Experiment gives TiAl3 (DO22, I4/mmm) a formation enthalpy of -146.4 kJ/mol (298 K). DFT-PBE gives D023 titanium trialuminide (remark: doubtful: it includes the strain energy of another functional's geometry) a ΔEf of -0.4 eV per atom.
Measurements on AuZn (B2 (CsCl type), Pm-3m) at ambient pressure find a = 3.146 Å. DFT-PBEsol predicts that B2 AuZn [Pm-3m] (at 10 GPa) has an a-axis length of 3.068 angstrom, a crystallographic density Dx of 15.09 g/cc, a nearest-neighbor distance averaged over all atoms of 2.657 angstrom, a smallest first-neighbour distance of gold of 2.657 angstrom, a maximum first-shell bond length around gold of 2.657 angstrom and a relative volume variation of -5.788 %.
Experimentally, LuAlO3 (P63/mmc) has a = 3.614, c = 10.5 Å. Experimentally, LuAlO3 (perovskite, Pnma) has a density of 8.34 g/cm³ (single crystal). DFT-r2SCAN gives LuAlO3 [P63/mmc] a crystallographic density Dx of 7.319 g/cc, a nearest-neighbor distance averaged over all atoms of 1.925 angstrom, an a-axis length of 3.376 angstrom and a mean bond length between the Lu site and its 6 nearest neighbours of 2.215 angstrom.
DFT-PBEsol gives Co2OS [R-3m] (spins alternating (11-20) planes) a near-Fermi-level density of states (DOS, window half-width ≈ 0.4 eV) of 1.248 states/eV per atom, a largest atomic spin magnetic moment of 0.820 μ_B and a relative energy (reference: run with ferromagnetic initial moments) of 24.12 meV per Co atom.